Computed values

DFT-r2SCAN predicts that monoclinic Sr2LuNbO6 (space group C2/m) has a vt (polycrystal) of 3.435 km/s and an elastic Debye temperature θD of 474.7 K. r2SCAN+D3(BJ) predicts that orthorhombic CTe2 (space group Pbcn) (under 1 GPa pressure) has a longest C bond length in the first coordination shell of 1.903 Å and a relative volume variation of -10.28 %. DFT-PBEsol gives rhombohedral Hf5C4O (space group R-3m) a cell volume per atom of 12.2 A^3/atom. DFT-PBEsol gives cubic CmO2 (space group Fm-3m) (biaxially strained by -1% in the (111) plane) (remark: doubtful) an average DOS within approximately ±0.2 eV of the Fermi level of 0.686 states/eV per atom, a ⟨vF⟩ of 1.904 10⁵ m/s and a spin polarization near EF of 100 %. DFT-PBEsol gives tetragonal MnCu2Zn (space group P4/mmm) (biaxially strained by -1% in the (001) plane) a total magnetic moment per atom of 0.00 μ_B/atom. GW (G0W0@PBEsol) gives rhombohedral Hf2NbMo3 (space group R-3m) an average DOS within approximately ±0.2 eV of the Fermi level of 0.499 states/eV per atom. DFT-r2SCAN predicts that Ag3AlS4 (space group Pmm2) has a cell volume per atom of 21.8 A^3/atom. DFT-r2SCAN predicts that Nb5W4 (space group I4/mmm) (-1.5% biaxial strain in the (001) plane) has an average DOS within approximately ±0.2 eV of the Fermi level of 0.750 states/eV per atom, an E_strained − E_unstrained of 9.272 meV/atom and a mean in-plane stress (negative in compression) of -5.512 GPa. DFT-r2SCAN predicts that orthorhombic-I HfO2 (space group Pbca) (+1% uniaxial strain along [100]) has an E_strained − E_unstrained of 1.105 meV/atom and a uniaxial stress σ (positive in tension) of 3.562 GPa. PET-MAD-S 1.6 (machine-learned potential) predicts that tetragonal TaV4W5 (space group P4/mmm) has a wavenumber of the lowest-lying optical phonon at the Brillouin zone centre (negative if imaginary) of 45.23 cm^-1. vdW-DF2 gives MoSi3C4 (space group Fmm2) (Aem2 order) (remark: doubtful: it includes the strain energy of another functional's geometry) an E_form of 0.15 eV/atom. DFT-HSE06 gives tetragonal Ca4Ti3O10 (space group I4/mmm) (under 20 GPa pressure) a cell volume per atom of 10.7 A^3/atom. DFT-PBEsol gives La5Bi3 (space group P63/mcm) an average DOS within approximately ±0.4 eV of the Fermi level of 1.052 states/eV per atom. MACE-MPA-0 (machine-learned potential) predicts that tetragonal La5SbBi4 (space group I4/m) (remark: without LO-TO splitting) has a highest-frequency Γ mode without LO–TO splitting of 115 cm^-1. DFT (LDA) gives orthorhombic AgAlO2 (space group Pna21) a computed Eg (direct) of 0.959 eV. DFT-HSE06 predicts that monoclinic Na3Mn2BiO6 (space group C2) (biaxially strained by +1.5% in the (001) plane) has a total magnetic moment per atom of 0.00 μ_B/atom. DFT (LDA) predicts that double perovskite NaBa2O6I has a shear modulus (VRH average) of 64.97 GPa, a modulus of elasticity (Hill average) of 161.4 GPa, an elastic modulus C11 of 200.3 GPa, an elastic modulus C12 of 56.44 GPa and an elastic modulus C44 of 60.71 GPa. RPA@PBEsol predicts that tetragonal CrVAl (space group I4mm) (remark: doubtful: it includes the strain energy of another functional's geometry) has an E_form of -0.17 eV/atom. PET-OMat-S (machine-learned potential) predicts that cubic TiAgNiGa (space group F-43m) has a wavenumber of the lowest-lying optical phonon at the Brillouin zone centre (negative if imaginary) of 111.7 cm^-1. DFT-HSE06 gives CaVIrGe2 (space group I-4m2) a computed VBM–CBM gap of 0.00 eV. DFT-r2SCAN gives orthorhombic Nb3Mo2Ru (space group Cmmm) (biaxially strained by +1.5% in the (001) plane) a cell volume per atom of 16.7 A^3/atom. CAM-B3LYP gives cubic CoPS (space group P213) a computed Eg (direct) of 5.229 eV. TASK predicts that monoclinic Sb4GaP3As2 (space group Cm) (keeping the In4GaP3As2 lattice) has an average DOS within approximately ±0.2 eV of the Fermi level of 0.183 states/eV per atom. MACE-MPA-0 (machine-learned potential) predicts that tetragonal USbSe (space group P4/nmm) has an elastic modulus C44 of 40.00 GPa and a Poisson's ratio (Voigt–Reuss–Hill average) of 0.239.